Calculated properties

| Crystal | System | Method | Remark | Result |
|---|---|---|---|---|
| F segregated to the Σ7 (21$\bar{3}$0)[0001] symmetric tilt GB in hexagonal close-packed Ru | substitutional at Ru site, 3.28 solute atoms/nm² | PBEsol + Landauer transport | the same calculation in r2SCAN missed its lab check on pure metals' clean boundaries; the solute changed the boundary's structure | impurity-induced excess boundary resistance (resistance × area) 0.029 fΩ m²; ASR (area-specific resistance) 0.609 fΩ m²; R̄ 47.0 %; areal Landauer conductance 0.7723 ×10¹⁵ S/m² |
| fcc Rh Σ11 (113)[1$\bar{1}$0] symmetric tilt GB with B at the boundary | interstitial solute, N/A = 8.35 nm⁻² | r2SCAN + Landauer transport | this method missed its lab check on pure metals' clean boundaries; may not be converged | impurity-induced excess boundary resistance (resistance × area) 0.158 fΩ m²; ASR (area-specific resistance) 0.352 fΩ m²; R̄ 45.4 %; areal Landauer conductance 1.287 ×10¹⁵ S/m² |
| interstitial boron impurity at the (113) twin interface in C54 TiSi$_2$ | 1.4 at./nm² of solute, a < b < c | LAK + Landauer transport | the same calculation in r2SCAN missed its lab check on pure metals' clean boundaries; may not be converged | impurity-induced excess boundary resistance (resistance × area) 0.070 fΩ m²; ASR (area-specific resistance) 1.73 fΩ m²; R̄ 51.1 %; areal Landauer conductance 0.2957 ×10¹⁵ S/m² |
| interstitially dissolved C at the Σ3 (111)[1$\bar{1}$0] symmetric tilt grain boundary in CsCl-type RuAl | 6.49 solutes per nm² of boundary | r2SCAN + Landauer transport | this method missed its lab check on pure metals' clean boundaries; the solute hardly binds there; the solute's site lies off the boundary plane; the solute changed the boundary's structure; may not be converged | impurity-induced excess boundary resistance (resistance × area) 0.52 fΩ m²; ASR (area-specific resistance) 2.02 fΩ m²; R̄ 73.7 %; areal Landauer conductance 0.3651 ×10¹⁵ S/m² |
| Mo at the Σ3(111)[1$\bar{1}$0] symmetric tilt CTB of fcc Cu | substitutional at Cu site, 6.02 solute atoms/nm² | LAK + Landauer transport | the same calculation in r2SCAN missed its lab check on pure metals' clean boundaries; the solute hardly binds there; the solute's site lies off the boundary plane; may not be converged | impurity-induced excess boundary resistance (resistance × area) 1.28 fΩ m²; ASR (area-specific resistance) 1.30 fΩ m²; R̄ 59.2 %; areal Landauer conductance 0.4548 ×10¹⁵ S/m² |
| Cl on the Al site at the Σ5 (310)[001] symmetric tilt grain boundary of L1_2 Al$_3$Sc | 0.95 solutes per nm² of boundary | PBEsol + Landauer transport | the same calculation in r2SCAN missed its lab check on pure metals' clean boundaries; may not be converged | impurity-induced excess boundary resistance (resistance × area) -0.020 fΩ m²; ASR (area-specific resistance) 1.74 fΩ m²; R̄ 50.3 %; areal Landauer conductance 0.2888 ×10¹⁵ S/m² |
| Mo substituting for Si at the Σ11 (113)[1-10] symmetric tilt grain boundary in fluorite CoSi2 | 2.13 solute atoms per nm² | r2SCAN + Landauer transport | this method missed its lab check on pure metals' clean boundaries; may not be converged | impurity-induced excess boundary resistance (resistance × area) 2.16 fΩ m²; ASR (area-specific resistance) 4.14 fΩ m²; R̄ 76.9 %; areal Landauer conductance 0.1856 ×10¹⁵ S/m² |
| Mo-for-Si substitution at the (110) twin boundary of MnP-structure NiSi | 2.94 solutes per nm² of boundary | PBEsol + Landauer transport | the same calculation in r2SCAN missed its lab check on pure metals' clean boundaries; may not be converged | impurity-induced excess boundary resistance (resistance × area) 0.84 fΩ m²; ASR (area-specific resistance) 1.98 fΩ m²; R̄ 55.0 %; areal Landauer conductance 0.2772 ×10¹⁵ S/m² |
| copper in the core of the Σ = 19 (116)[1$\bar{1}$0] symmetric tilt CSL boundary in bcc molybdenum | substitutional at Mo site, 3.27 solute atoms/nm² | LAK + Landauer transport | the same calculation in r2SCAN missed its lab check on pure metals' clean boundaries; may not be converged | impurity-induced excess boundary resistance (resistance × area) -0.126 fΩ m²; ASR (area-specific resistance) 0.771 fΩ m²; R̄ 47.9 %; areal Landauer conductance 0.6219 ×10¹⁵ S/m² |
| θ-CuAl$_2$ (101)[010] STGB containing S substituted for Al | 4.34 solutes per nm² of boundary | r2SCAN + Landauer transport | this method missed its lab check on pure metals' clean boundaries; a lower structure of the clean boundary exists; may not be converged | impurity-induced excess boundary resistance (resistance × area) 0.762 fΩ m²; ASR (area-specific resistance) 1.43 fΩ m²; R̄ 58.3 %; areal Landauer conductance 0.4075 ×10¹⁵ S/m² |
| Ti_Ni substitution at the Σ3 (112)[1$\bar{1}$0] STGB in CsCl-type NiAl | 4.98 solutes per nm² of boundary | r2SCAN + Landauer transport | this method missed its lab check on pure metals' clean boundaries; may not be converged | impurity-induced excess boundary resistance (resistance × area) 1.09 fΩ m²; ASR (area-specific resistance) 1.38 fΩ m²; R̄ 59.1 %; areal Landauer conductance 0.4283 ×10¹⁵ S/m² |
| fcc Ir asymmetric 52.2° Σ75 GB (3 $\bar{4}$ 0)/(2 $\bar{1}$1 10) with O segregation | minimum-energy arrangement found, solute density 3.61 atoms nm⁻² | LAK + Landauer transport | the same calculation in r2SCAN missed its lab check on pure metals' clean boundaries; the solute changed the boundary's structure | impurity-induced excess boundary resistance (resistance × area) 0.113 fΩ m²; ASR (area-specific resistance) 0.729 fΩ m²; mean electron reflectance with the (3 $\bar{4}$ 0) grain as the incident side 59.5 %; mean electron reflectance with the (2 $\bar{1}$1 10) grain as the incident side 58.8 %; areal Landauer conductance 0.8122 ×10¹⁵ S/m² |
| MoSi$_2$ (C11b structure) with Mo replaced by S at the (112)[1$\bar{1}$0] STGB | 1.22 solutes per nm² of boundary | r2SCAN + Landauer transport | this method missed its lab check on pure metals' clean boundaries; may not be converged; sensitive to the cell, as the crystal has few channels | impurity-induced excess boundary resistance (resistance × area) 6.3 fΩ m²; ASR (area-specific resistance) 21.2 fΩ m²; R̄ 73.3 %; areal Landauer conductance 0.03466 ×10¹⁵ S/m² |